Calculated properties

Within PBEsol, the (11-20) face of Sn2InAu [R3m] (slab thickness = 6.5 Å) is found to have a vacuum work function of 4.1 eV.
Sb substituting for Bi in a sheet of Pd5BiSe2 (1 in 4) was studied in SevenNet-l3i5 (machine-learned potential), where its substitutional energy equals -0.4 eV.
NbTi [P4/mmm] was studied in PBEsol, where its DOS near EF (about ±0.2 eV) equals 1.540 states/eV per atom and its avg. Fermi velocity vF equals 4.139 10⁵ m/s.
Within PBEsol, AsP3 [R3] is found to have a Hill-averaged shear modulus GH of 20.49 GPa, a Young's modulus (Voigt–Reuss–Hill average) of 52.94 GPa, an elastic constant C11 of 82.49 GPa, an elastic constant C12 of 32.82 GPa, an elastic constant C13 of 34.59 GPa and an elastic constant C33 of 40.43 GPa.
ordered Hf0.5Ti0.5Se2 [P2/m] was studied in HSE06+D3(BJ), where its calculated bandgap equals 0.5 eV.
The neutral point defect H_{i} in ZrBaSiO5 [C2/c] (32-atom simulation cell, with respect to the elemental phases) was studied in TM (remark: doubtful: it includes the strain energy of another functional's geometry), where its energy of formation equals 2.3 eV.
Within PBEsol+SOC, Fe substituting for Pt (next to 12 Pt) in MgPt7 [Fm-3m] (14.3% Fe) is found to have a DOS near EF (about ±0.4 eV) of 0.869 states/eV per atom, a total spin magnetic moment of the cell of 4.072 μB, a maximum spin magnetic moment on a single atom of 3.193 μB and a maximum absolute local orbital moment of 0.058 μB.
Within SevenNet-0 (machine-learned potential), the neutral point defect V_{C} (next to 3 Nb and 1 Si) in Ti2NbSi2C5 [P3m1] (30-atom simulation cell, with respect to the elemental phases) is found to have an energy of formation of 1.0 eV.
Within HSEsol, Fe5Si [Cmmm] is found to have a magnetization M of 2.2 μB per atom.
Within HSE06, the (1 0 0) face of CdBaAsF [P4/nmm] (slab thickness = 6.6 Å) is found to have a calculated Eg^dir of 1.422 eV.
The point defect Zr_{Ca} in SnCa2O4 [Pbam] (substitution level 1/8) was studied in HSE06 (remark: doubtful: it includes the strain energy of another functional's geometry), where its substitutional energy equals 1.2 eV.
Within r2SCAN, a neutral In interstitial in In2Te [P-3m1] (54-atom cell) (remark: doubtful) is found to have a DOS near EF (about ±0.4 eV) of 0.292 states/eV per atom.
Within r2SCAN, La3YCu4S4Te4 [P1] is found to have an enthalpy of formation of -1.5 eV/atom.
Within r2SCAN+rVV10, the (11-20) surface of La6RhCo2 [P-31m] (10.4 Å film) is found to have a calculated bandgap of 0.0 eV.
Within HISS, the (11-20) face of La2Ca3 [R-3m] (slab thickness = 5.6 Å) is found to have a DOS near EF (about ±0.2 eV) of 1.041 states/eV per atom.
Within r2SCAN, Ga substituting for Sn in Rh3Sn [I4/mmm] (1 in 8) is found to have an a-axis lattice constant of 3.982 Å, a c-axis length of 7.567 Å, a doped-site bond distance d_avg, averaged over the 12 nearest neighbours of 2.713 Å and a ΔV/V (per-atom volumes) of -1.071 %.